Relaxed structures from a DFT study of Ca on Al's site at the threading edge (a-type) dislocation in AlN (P63mc)

They can include metastable forms and reference structures, such as a clean host or a free molecule. Learned potentials proposed many of the starting structures, and made any amorphous part.

The defect in the dipole's cell (Al339CaN340, charge -1), relaxed in r2SCAN:
680
Lattice="26.4386 0 -0.0002 1.6211 26.9622 -0.0001 0 0 9.9566" pbc="T T T"
Al 26.329 19.323 0.003
Al 23.468 18.751 0.088
N 8.976 9.061 1.824
N 22.17 16.209 1.844
N 18.916 0.205 1.901
N 22.198 0.177 1.894
N 15.621 0.342 1.898
N 25.515 0.284 1.901
N 2.398 0.446 1.898
N 12.301 0.542 1.898
N 5.717 0.607 1.899
N 9.007 0.659 1.9
N 20.574 2.828 1.895
N 23.821 2.848 1.896
N 17.326 2.9 1.897
N 0.664 2.96 1.899
N 3.98 3.124 1.9
N 14.038 3.057 1.899
N 7.339 3.316 1.903
N 10.689 3.281 1.902
N 19.01 5.514 1.894
N 22.194 5.485 1.893
N 25.389 5.538 1.896
N 15.806 5.627 1.899
N 2.181 5.671 1.901
N 12.534 5.834 1.907
N 5.479 5.889 1.909
N 8.986 6.249 1.934
N 20.658 8.182 1.885
N 23.725 8.191 1.886
N 17.61 8.27 1.885
N 26.778 8.297 1.887
N 14.62 8.45 1.883
N 3.334 8.492 1.884
N 11.743 8.724 1.861
N 6.2 8.779 1.858
N 19.201 10.936 1.877
N 22.186 10.878 1.877
N 25.171 10.954 1.88
N 16.26 11.121 1.879
N 1.675 11.152 1.883
N 4.579 11.397 1.875
N 13.359 11.361 1.874
N 7.48 11.63 1.861
N 10.472 11.615 1.861
N 20.702 13.587 1.865
N 23.656 13.599 1.87
N 17.79 13.79 1.873
N 26.569 13.814 1.881
N 3.044 14.048 1.881
N 14.884 14.026 1.876
N 5.976 14.25 1.874
N 11.963 14.235 1.873
N 8.973 14.313 1.872
N 19.305 16.437 1.859
N 25.039 16.458 1.877
N 1.504 16.706 1.884
N 16.412 16.698 1.873
N 4.456 16.894 1.88
N 13.473 16.887 1.876
N 7.46 16.989 1.879
N 10.48 16.986 1.877
N 20.869 19.09 1.855
N 23.452 19.07 1.856
N 26.292 19.348 1.895
N 18.033 19.357 1.86
N 2.845 19.526 1.881
N 15.073 19.533 1.876
N 5.897 19.639 1.884
N 12.042 19.643 1.881
N 8.973 19.679 1.883
N 20.321 21.85 1.903
N 16.988 22.087 1.892
N 27.368 22.062 1.908
N 4.192 22.227 1.896
N 13.762 22.248 1.889
N 7.393 22.316 1.891
N 10.575 22.324 1.89
N 22.166 24.463 1.907
N 25.525 24.548 1.908
N 18.827 24.588 1.896
N 2.439 24.741 1.895
N 15.505 24.793 1.894
N 5.733 24.894 1.895
N 12.233 24.935 1.894
N 8.989 24.969 1.895
N 23.892 21.781 2.157
Al 19.376 18.234 2.444
Al 22.113 20.679 2.445
Al 18.578 21.101 2.444
Al 18.939 2.006 2.476
Al 22.199 1.978 2.473
Al 15.658 2.142 2.475
Al 25.48 2.077 2.477
Al 2.35 2.235 2.478
Al 12.334 2.346 2.476
Al 5.685 2.409 2.477
Al 9.008 2.473 2.477
Al 20.596 4.622 2.478
Al 23.8 4.642 2.479
Al 0.592 4.748 2.481
Al 17.386 4.694 2.479
Al 14.136 4.848 2.482
Al 3.868 4.91 2.483
Al 7.24 5.111 2.498
Al 10.802 5.068 2.506
Al 19.105 7.308 2.482
Al 22.193 7.278 2.482
Al 25.285 7.331 2.484
Al 16.047 7.419 2.484
Al 1.911 7.459 2.487
Al 13.056 7.603 2.486
Al 4.9 7.65 2.488
Al 10.217 7.909 2.49
Al 7.707 7.951 2.497
Al 20.677 9.97 2.481
Al 23.699 9.979 2.482
Al 17.677 10.064 2.481
Al 26.7 10.09 2.484
Al 14.729 10.25 2.479
Al 3.21 10.289 2.483
Al 6.107 10.549 2.478
Al 11.83 10.506 2.476
Al 8.971 10.76 2.475
Al 19.195 12.719 2.477
Al 22.182 12.655 2.478
Al 25.167 12.737 2.483
Al 1.656 12.949 2.482
Al 16.269 12.92 2.476
Al 4.568 13.184 2.48
Al 13.362 13.153 2.476
Al 7.488 13.381 2.481
Al 10.451 13.368 2.48
Al 20.681 15.352 2.472
Al 23.662 15.363 2.481
Al 17.787 15.586 2.47
Al 26.563 15.609 2.486
Al 3.033 15.844 2.481
Al 14.888 15.825 2.474
Al 5.98 16.026 2.481
Al 11.952 16.013 2.478
Al 8.969 16.084 2.48
Al 22.144 17.942 2.474
Al 24.952 18.25 2.503
Al 1.403 18.511 2.479
Al 16.504 18.5 2.469
Al 4.397 18.683 2.478
Al 13.53 18.675 2.474
Al 7.443 18.772 2.478
Al 10.499 18.769 2.477
Al 25.726 21.108 2.46
Al 2.607 21.305 2.463
Al 15.327 21.311 2.463
Al 5.812 21.423 2.474
Al 12.146 21.428 2.471
Al 8.983 21.465 2.474
Al 20.476 23.643 2.453
Al 23.858 23.61 2.493
Al 27.243 23.846 2.461
Al 17.122 23.874 2.463
Al 4.115 24.011 2.472
Al 13.838 24.037 2.469
Al 7.373 24.105 2.474
Al 10.602 24.115 2.473
Al 22.177 26.28 2.47
Al 18.87 26.39 2.47
Al 25.492 26.357 2.462
Al 2.387 26.528 2.474
Al 15.548 26.59 2.471
Al 5.705 26.687 2.474
Al 12.254 26.735 2.473
Al 8.99 26.768 2.474
N 10.251 7.826 4.346
N 7.678 7.854 4.347
N 8.969 10.729 4.333
N 20.67 15.319 4.347
N 22.17 17.874 4.324
N 19.341 18.173 4.32
N 18.937 2.03 4.386
N 22.2 2.01 4.386
N 25.487 2.12 4.384
N 15.654 2.167 4.387
N 2.355 2.271 4.387
N 5.69 2.438 4.392
N 12.327 2.374 4.391
N 9.008 2.497 4.392
N 20.596 4.639 4.382
N 17.388 4.709 4.384
N 23.801 4.663 4.382
N 0.591 4.772 4.384
N 3.865 4.934 4.389
N 14.138 4.868 4.389
N 7.25 5.14 4.397
N 10.777 5.105 4.395
N 19.109 7.307 4.374
N 22.193 7.281 4.375
N 25.281 7.333 4.375
N 16.06 7.409 4.372
N 1.897 7.454 4.373
N 4.867 7.625 4.367
N 13.085 7.578 4.366
N 17.67 10.047 4.368
N 20.675 9.961 4.369
N 23.702 9.971 4.37
N 26.705 10.077 4.371
N 14.722 10.227 4.368
N 3.213 10.27 4.37
N 6.109 10.519 4.358
N 11.824 10.477 4.359
N 22.183 12.639 4.362
N 19.181 12.696 4.361
N 25.18 12.719 4.366
N 1.667 12.932 4.371
N 16.251 12.893 4.365
N 13.345 13.128 4.365
N 4.581 13.162 4.367
N 10.44 13.346 4.356
N 7.494 13.36 4.356
N 23.678 15.335 4.355
N 17.766 15.552 4.356
N 26.562 15.599 4.372
N 3.042 15.824 4.371
N 14.872 15.8 4.365
N 5.987 16.01 4.367
N 11.942 15.995 4.364
N 8.967 16.071 4.364
N 24.917 18.259 4.379
N 1.403 18.49 4.372
N 16.494 18.475 4.362
N 4.401 18.672 4.374
N 13.526 18.663 4.368
N 7.445 18.766 4.373
N 10.498 18.763 4.371
N 21.866 20.611 4.42
N 18.562 21.095 4.379
N 25.852 21.125 4.407
N 2.635 21.311 4.376
N 15.328 21.315 4.378
N 5.82 21.431 4.38
N 12.148 21.434 4.378
N 8.986 21.472 4.379
N 20.482 23.664 4.386
N 23.918 23.743 4.435
N 17.119 23.897 4.381
N 27.27 23.895 4.381
N 4.126 24.039 4.384
N 7.378 24.125 4.383
N 10.603 24.132 4.382
N 13.836 24.057 4.381
N 22.179 26.313 4.389
N 18.867 26.415 4.387
N 25.511 26.431 4.376
N 2.398 26.572 4.386
N 15.542 26.618 4.386
N 5.712 26.718 4.387
N 8.992 26.792 4.387
N 12.251 26.759 4.386
Al 12.546 5.838 4.943
Al 5.461 5.897 4.942
Al 8.977 6.303 4.864
Al 8.974 9.001 4.945
Al 20.862 18.998 4.916
Al 20.349 21.83 4.925
Al 18.924 0.219 4.959
Al 22.205 0.203 4.964
Al 25.52 0.327 4.962
Al 15.624 0.36 4.96
Al 2.399 0.477 4.965
Al 5.716 0.629 4.963
Al 12.302 0.562 4.96
Al 9.007 0.677 4.961
Al 20.577 2.843 4.963
Al 17.33 2.915 4.962
Al 23.821 2.869 4.963
Al 0.663 2.987 4.963
Al 3.977 3.149 4.962
Al 14.041 3.076 4.96
Al 7.338 3.338 4.955
Al 10.688 3.306 4.954
Al 19.016 5.521 4.963
Al 22.194 5.494 4.964
Al 25.384 5.549 4.963
Al 15.817 5.632 4.959
Al 2.169 5.683 4.96
Al 20.658 8.179 4.968
Al 23.724 8.19 4.968
Al 17.613 8.262 4.968
Al 26.774 8.292 4.969
Al 14.626 8.432 4.967
Al 3.326 8.478 4.969
Al 6.204 8.741 4.96
Al 11.74 8.69 4.958
Al 19.193 10.923 4.968
Al 22.186 10.869 4.97
Al 25.177 10.944 4.971
Al 1.681 11.138 4.97
Al 16.249 11.101 4.966
Al 13.346 11.337 4.965
Al 4.589 11.376 4.968
Al 7.488 11.602 4.965
Al 10.459 11.586 4.964
Al 20.693 13.57 4.967
Al 23.663 13.586 4.972
Al 17.774 13.768 4.963
Al 26.577 13.806 4.97
Al 3.056 14.032 4.97
Al 14.869 14.004 4.964
Al 5.987 14.232 4.969
Al 11.949 14.215 4.966
Al 8.971 14.298 4.966
Al 22.168 16.183 4.966
Al 19.294 16.411 4.955
Al 25.026 16.463 4.975
Al 1.508 16.698 4.972
Al 16.405 16.677 4.961
Al 4.46 16.882 4.972
Al 13.466 16.871 4.966
Al 7.46 16.981 4.969
Al 10.476 16.977 4.968
Al 23.364 19.078 5.024
Al 18.059 19.327 4.959
Al 26.278 19.347 4.978
Al 2.834 19.523 4.975
Al 15.086 19.522 4.965
Al 5.892 19.638 4.971
Al 12.047 19.64 4.968
Al 8.973 19.679 4.969
Al 17.003 22.095 4.95
Al 27.426 22.103 4.964
Al 4.194 22.242 4.965
Al 7.392 22.327 4.966
Al 10.577 22.334 4.965
Al 13.77 22.257 4.961
Al 22.181 24.483 4.968
Al 18.842 24.595 4.957
Al 25.579 24.647 4.971
Al 2.444 24.777 4.967
Al 15.511 24.81 4.959
Al 5.733 24.917 4.965
Al 8.99 24.986 4.964
Al 12.235 24.951 4.962
Al 24.295 22.021 5.081
N 11.743 8.724 6.839
N 6.2 8.779 6.837
N 8.976 9.06 6.802
N 7.48 11.63 6.839
N 10.472 11.614 6.839
N 20.7 13.583 6.843
N 23.656 13.601 6.849
N 8.972 14.313 6.85
N 22.166 16.202 6.823
N 19.29 16.418 6.838
N 20.799 18.994 6.779
N 18.017 19.349 6.844
N 26.314 19.347 6.843
N 20.282 21.826 6.843
N 18.919 0.202 6.872
N 22.205 0.18 6.881
N 15.623 0.339 6.875
N 25.53 0.31 6.873
N 2.404 0.454 6.876
N 12.302 0.542 6.876
N 5.719 0.609 6.877
N 9.008 0.66 6.878
N 20.574 2.829 6.874
N 17.326 2.899 6.874
N 23.822 2.852 6.875
N 0.669 2.968 6.875
N 3.982 3.127 6.878
N 14.039 3.056 6.877
N 7.34 3.317 6.881
N 10.689 3.281 6.88
N 19.01 5.514 6.872
N 22.194 5.486 6.871
N 25.389 5.54 6.874
N 15.806 5.626 6.877
N 2.183 5.675 6.879
N 12.534 5.833 6.885
N 5.48 5.891 6.887
N 8.986 6.249 6.912
N 20.657 8.182 6.863
N 23.725 8.191 6.865
N 17.61 8.269 6.863
N 26.778 8.298 6.865
N 14.619 8.449 6.861
N 3.334 8.494 6.861
N 19.2 10.934 6.854
N 22.186 10.878 6.855
N 25.17 10.956 6.858
N 16.259 11.118 6.857
N 1.673 11.154 6.86
N 4.579 11.397 6.853
N 13.358 11.36 6.853
N 17.786 13.782 6.851
N 26.566 13.821 6.857
N 3.044 14.049 6.858
N 14.883 14.025 6.855
N 5.976 14.249 6.853
N 11.962 14.235 6.851
N 25.028 16.482 6.856
N 1.507 16.708 6.858
N 16.407 16.695 6.851
N 4.457 16.893 6.858
N 13.47 16.887 6.854
N 7.46 16.988 6.857
N 10.479 16.986 6.855
N 23.401 19.161 6.875
N 2.853 19.528 6.863
N 15.064 19.535 6.853
N 5.9 19.639 6.862
N 12.039 19.644 6.859
N 8.974 19.679 6.861
N 24.274 21.973 6.923
N 16.973 22.09 6.858
N 27.466 22.094 6.855
N 4.213 22.231 6.866
N 13.758 22.249 6.865
N 7.398 22.317 6.868
N 10.575 22.325 6.867
N 22.166 24.459 6.87
N 18.831 24.577 6.873
N 25.606 24.634 6.867
N 2.459 24.759 6.875
N 15.504 24.793 6.871
N 5.739 24.898 6.873
N 12.233 24.936 6.872
N 8.991 24.97 6.873
Al 20.677 15.346 7.448
Al 22.154 17.935 7.421
Al 19.329 18.194 7.448
Al 24.926 18.296 7.437
Al 16.486 18.496 7.448
Al 21.647 20.545 7.4
Al 18.517 21.1 7.426
Al 15.316 21.312 7.441
Al 12.144 21.428 7.449
Al 20.478 23.636 7.436
Al 23.947 23.744 7.44
Al 17.117 23.875 7.441
Al 13.837 24.038 7.447
Al 18.872 26.387 7.445
Al 15.548 26.59 7.448
Al 18.938 2.004 7.453
Al 22.198 1.983 7.455
Al 15.659 2.141 7.453
Al 25.488 2.092 7.458
Al 2.353 2.241 7.457
Al 12.335 2.346 7.454
Al 5.686 2.411 7.456
Al 9.009 2.473 7.455
Al 20.595 4.623 7.457
Al 23.8 4.644 7.458
Al 17.385 4.693 7.457
Al 0.595 4.753 7.46
Al 14.136 4.848 7.46
Al 3.87 4.912 7.462
Al 7.24 5.112 7.476
Al 10.802 5.068 7.484
Al 19.105 7.307 7.46
Al 22.193 7.278 7.46
Al 25.285 7.332 7.462
Al 16.047 7.418 7.462
Al 1.912 7.462 7.465
Al 13.056 7.603 7.465
Al 4.9 7.652 7.466
Al 10.217 7.909 7.469
Al 7.707 7.951 7.475
Al 20.677 9.97 7.459
Al 23.699 9.98 7.46
Al 17.676 10.062 7.459
Al 26.7 10.091 7.462
Al 14.728 10.248 7.458
Al 3.209 10.29 7.46
Al 6.106 10.549 7.457
Al 11.829 10.505 7.454
Al 8.971 10.76 7.454
Al 19.194 12.715 7.455
Al 22.182 12.655 7.456
Al 25.167 12.739 7.459
Al 16.266 12.915 7.455
Al 1.654 12.952 7.458
Al 4.568 13.183 7.458
Al 13.361 13.152 7.455
Al 7.488 13.381 7.459
Al 10.45 13.367 7.458
Al 23.665 15.368 7.455
Al 17.776 15.572 7.45
Al 26.557 15.62 7.452
Al 3.034 15.843 7.459
Al 14.884 15.823 7.453
Al 5.98 16.025 7.46
Al 11.951 16.012 7.457
Al 8.969 16.084 7.458
Al 1.41 18.505 7.462
Al 4.403 18.681 7.458
Al 13.524 18.675 7.453
Al 7.445 18.771 7.456
Al 10.498 18.769 7.455
Al 25.923 21.119 7.454
Al 2.651 21.311 7.459
Al 5.823 21.424 7.452
Al 8.985 21.465 7.452
Al 27.276 23.866 7.454
Al 4.126 24.015 7.452
Al 7.376 24.106 7.452
Al 10.602 24.116 7.451
Al 22.174 26.281 7.453
Al 25.522 26.399 7.467
Al 2.395 26.541 7.454
Al 5.708 26.69 7.453
Al 12.254 26.736 7.45
Al 8.991 26.769 7.452
N 4.868 7.624 9.345
N 13.085 7.579 9.345
N 10.251 7.826 9.324
N 7.678 7.854 9.325
N 17.669 10.047 9.346
N 20.674 9.96 9.347
N 23.702 9.97 9.348
N 26.707 10.074 9.349
N 14.722 10.228 9.347
N 3.217 10.266 9.348
N 6.111 10.518 9.336
N 11.825 10.477 9.337
N 8.97 10.729 9.311
N 22.182 12.636 9.34
N 19.179 12.693 9.339
N 25.182 12.713 9.344
N 1.676 12.919 9.347
N 16.251 12.894 9.344
N 13.345 13.129 9.343
N 4.586 13.157 9.345
N 10.441 13.346 9.334
N 7.496 13.359 9.334
N 20.661 15.309 9.323
N 23.679 15.326 9.334
N 17.767 15.554 9.337
N 26.593 15.564 9.341
N 3.058 15.811 9.349
N 14.872 15.8 9.343
N 5.993 16.008 9.345
N 11.942 15.995 9.343
N 8.97 16.071 9.343
N 22.136 17.854 9.283
N 19.356 18.186 9.323
N 25.003 18.175 9.324
N 16.492 18.474 9.339
N 13.525 18.663 9.347
N 10.499 18.763 9.349
N 21.626 20.657 9.296
N 26.034 21.018 9.323
N 23.868 23.942 9.31
N 18.928 2.044 9.364
N 22.2 2.014 9.364
N 25.492 2.122 9.366
N 15.65 2.171 9.365
N 2.356 2.27 9.367
N 5.691 2.439 9.371
N 12.325 2.376 9.369
N 9.007 2.498 9.371
N 20.596 4.641 9.361
N 17.385 4.714 9.362
N 23.801 4.663 9.361
N 0.592 4.773 9.363
N 3.865 4.933 9.368
N 14.137 4.869 9.367
N 7.25 5.14 9.375
N 10.776 5.106 9.374
N 19.109 7.307 9.352
N 22.193 7.281 9.353
N 25.281 7.332 9.353
N 16.059 7.41 9.35
N 1.898 7.453 9.352
N 1.442 18.455 9.354
N 4.416 18.668 9.352
N 7.45 18.766 9.351
N 18.509 21.114 9.356
N 2.67 21.316 9.371
N 15.316 21.317 9.357
N 5.83 21.433 9.36
N 12.146 21.434 9.357
N 8.988 21.473 9.357
N 20.462 23.68 9.361
N 17.109 23.903 9.359
N 27.262 23.883 9.371
N 4.129 24.04 9.364
N 7.38 24.126 9.362
N 10.602 24.133 9.36
N 13.833 24.058 9.36
N 18.857 26.425 9.363
N 22.143 26.363 9.367
N 25.529 26.442 9.378
N 2.4 26.57 9.366
N 15.538 26.621 9.364
N 5.713 26.719 9.366
N 8.992 26.793 9.365
N 12.25 26.76 9.365
Ca 23.824 21.716 9.699
Al 8.977 6.303 9.843
Al 18.908 0.239 9.941
Al 22.202 0.199 9.932
Al 25.523 0.325 9.947
Al 15.619 0.365 9.938
Al 2.398 0.474 9.943
Al 5.717 0.629 9.941
Al 12.3 0.564 9.938
Al 9.006 0.677 9.939
Al 20.575 2.844 9.941
Al 17.325 2.922 9.941
Al 23.822 2.868 9.941
Al 0.664 2.987 9.943
Al 3.977 3.148 9.94
Al 14.039 3.078 9.938
Al 7.338 3.338 9.934
Al 10.688 3.307 9.932
Al 19.015 5.522 9.941
Al 22.195 5.494 9.943
Al 25.384 5.548 9.942
Al 15.816 5.635 9.937
Al 2.17 5.683 9.938
Al 12.545 5.839 9.921
Al 5.461 5.896 9.92
Al 20.658 8.178 9.946
Al 23.724 8.188 9.947
Al 17.613 8.262 9.946
Al 26.775 8.29 9.947
Al 14.625 8.434 9.946
Al 3.327 8.476 9.947
Al 6.205 8.74 9.938
Al 11.74 8.69 9.937
Al 8.974 9.001 9.924
Al 19.192 10.921 9.947
Al 22.185 10.867 9.948
Al 25.178 10.939 9.95
Al 1.685 11.13 9.948
Al 16.25 11.102 9.945
Al 13.346 11.338 9.943
Al 4.591 11.373 9.946
Al 7.489 11.602 9.943
Al 10.459 11.586 9.942
Al 20.69 13.564 9.947
Al 17.775 13.77 9.942
Al 26.589 13.784 9.949
Al 3.062 14.024 9.948
Al 14.869 14.005 9.943
Al 5.989 14.231 9.947
Al 11.949 14.215 9.945
Al 8.972 14.298 9.945
Al 22.157 16.158 9.944
Al 19.296 16.418 9.937
Al 25.071 16.396 9.949
Al 16.404 16.678 9.941
Al 4.466 16.88 9.949
Al 13.466 16.871 9.945
Al 7.463 16.981 9.948
Al 10.477 16.977 9.947
Al 20.88 19.042 9.948
Al 18.055 19.336 9.937
Al 2.849 19.521 9.948
Al 15.084 19.523 9.945
Al 5.899 19.639 9.949
Al 12.047 19.64 9.946
Al 8.976 19.68 9.947
Al 16.981 22.104 9.942
Al 7.396 22.329 9.946
Al 10.577 22.335 9.944
Al 13.764 22.259 9.942
Al 22.182 24.537 9.931
Al 18.834 24.608 9.934
Al 25.52 24.614 9.939
Al 2.433 24.769 9.942
Al 15.506 24.815 9.938
Al 5.733 24.918 9.944
Al 8.99 24.987 9.942
Al 12.234 24.952 9.94
Al 23.665 13.575 9.95
Al 1.526 16.679 9.952
Al 20.273 21.853 9.951
Al 27.412 22.072 9.95
Al 4.205 22.244 9.95
